DFT results

MnFe3PtNi3 (space group P4mm), (110) surface, 3.7 Å film / PBEsol+DMFT / highest long-lived on-site d-electron moment in the paramagnetic (PM) phase 4.010 Bohr magnetons / maximum instantaneous local moment of a d shell 4.082 Bohr magnetons
KNi$_2$TeSe (space group Cmcm) / PBEsol+DMFT / highest long-lived on-site d-electron moment in the paramagnetic (PM) phase 0.185 Bohr magnetons / maximum instantaneous local moment of a d shell 1.021 Bohr magnetons / quasiparticle mass enhancement factor m*/m$_b$ 1.640